First-principles data

crystal  case  functional  remark  ionization potential [eV]
Sn$_{3}$ZrS$_{8}$  isolated sheet  PBE  -  6.7
GeSe  isolated sheet, +1.5% uniaxial strain along a shortest lattice vector  PBEsol  -  4.4
ordered Ta$_{0.5}$Nb$_{0.5}$SeSI$_{2}$  isolated sheet  HSE06@PBE  -  5.4
In2Sb2S3Te3  sheet  SCAN  doubtful  5.1
GeSb$_{2}$Se$_{4}$  isolated sheet  PBEsol  doubtful  5.5
GaAl$_{2}$In$_{3}$O$_{6}$  isolated sheet  HSE06@PBE  doubtful  5.5
GeSe2  sheet, +0.8% biaxial strain in its plane  HSE06  -  6.2
PbSe  isolated sheet  r2SCAN  -  4.6
WSSe  isolated sheet  PBEsol  -  5.4
AlN  sheet  HSE06@PBE  -  6.2
InS  sheet  HSE06@PBE  -  6.9
ordered GaTe$_{0.5}$Se$_{0.5}$  isolated sheet, +3% uniaxial strain along a shortest lattice vector  r2SCAN  doubtful  5.8
SiSSe  isolated sheet  HSEsol  doubtful  6.5
Sb$_{2}$Te$_{3}$  isolated sheet  PBE  -  4.7
AsSbSTe$_{2}$  isolated sheet  PBE  -  4.7
VSe$_{2}$  isolated sheet  PBE  -  5.5
PbBr2  sheet, +2.4% biaxial strain in its plane  BLYP  -  6.7
SnSb$_{2}$Te$_{4}$  isolated sheet, +0.8% biaxial strain in its plane  r2SCAN  -  5.1
BiSbTe$_{3}$  isolated sheet  PBE  -  5.2
ordered In$_{0.5}$Ga$_{0.5}$S$_{0.5}$Se$_{0.5}$  isolated sheet  PBE+D4  -  5.8
SnHfS$_{2}$Se$_{2}$  isolated sheet  r2SCAN  -  6.5
Al2NCl  sheet, +0.75% biaxial strain in its plane  PBEsol  -  5.4
PbI$_{2}$  isolated sheet  PW91  -  6.5
GeTe  isolated sheet  HSE06  -  4.2